Calculated properties

When interstitial Ag atom in the vicinity of the a-HfO₂/a-InGaZn₄O₇ interface (in a-InGaZn₄O₇, 3.7 Å from interface 2, nearest neighbours 4 O (q = +5) and 3 O + 3 Zn (q = +1)) is calculated with HSE06 (remark: one site in one model; a metastable level; the glass itself may hold the carrier; includes a wider rearrangement of the stack; involves a charge at which the stack's own anions bond to each other; the defect moves or rebonds away from this site; not converged with the cell's size; its depth differs with its charge), the transition level above valence band of amorphous InGaZn4O7 (+5/+4) is 0.88 eV, the transition level below conduction band of amorphous InGaZn4O7 (+5/+4) is 1.59 eV, the transition level above valence band of amorphous HfO2 (+5/+4) is 0.91 eV and the transition level below conduction band of amorphous HfO2 (+5/+4) is 4.64 eV. When interstitial O atom in the vicinity of the a-Al₂O₃/a-InGaZn₄O₇ interface (host a-Al₂O₃, depth from interface 2: 0.3 Å, bonded neighbors: 3 Al at q = 0, 3 Al at q = -2) is calculated with r²SCAN (remark: one site in one model; a metastable level in HSE06; the defect moves or rebonds away from this site; not converged with the cell's size; the same calculation in HSE06 missed its lab check), the transition level above valence band of amorphous InGaZn4O7 (0/-1) is 0.74 eV and the transition level above valence band of amorphous InGaZn4O7 (-1/-2) is 0.61 eV.